crystal & system & theory & remark & result \\
\hline
pre-reaction complex for MoO$_{2}$Br$_{2}$ + Si(OH)(CH$_{3}$)(OSiH$_{3}$)$_{2}$ → MoO(OSi(CH$_{3}$)(OSiH$_{3}$)$_{2}$)(OH)Br$_{2}$ in the gas phase & singlet; second reactant: a molecular model of a silanol beside a methyl; surface modeled: a low-k organosilicate & PW6B95-D3(BJ)//ωB97X-D3(BJ) & not checked against measurements & ΔH_298 with respect to the isolated reactants -50.1 kJ mol⁻¹ \\
bare (10$\bar{1}$0) surface of GaN & etch step SF4(g) → F (on 1 Ga) + SF3 (on 1 Ga and 1 N) (SF4 breaking its S-F bond), A$_{cell}$ = 0.99 nm² & rev-vdW-DF2//r²SCAN+rVV10 & not checked against measurements & product energy minus the sum of the isolated reactant energies -2.06 eV \\
SiOCH, modeled as methylated amorphous SiO$_{2}$ with 2.8 Si-CH$_{3}$ and 1.4 OH per nm² & reaction O-H* + MoOCl4 → O-MoCl4(OH)*, 1.45 nm² surface unit cell, gas-phase pressure of 10 Pa & transition-state theory on HSE06-D3(BJ)//r²SCAN+rVV10 & r2SCAN+rVV10 missed its lab check on sticking probabilities; one patch of a glass that a learned potential made; the slab may have a lower form; with estimated vibrations & log10 of the rate constant from the adsorbed state in s⁻¹ at 250 °C -1.2 \\
gaseous AlH3(PMe3) & name: trihydrido(trimethylphosphine)aluminium & r²SCAN-D4//ωB97X-D3(BJ) & not checked against measurements & ionization energy without geometry relaxation 9.13 eV; ionization energy (adiabatic, cation in loosely held pieces) 7.65 eV \\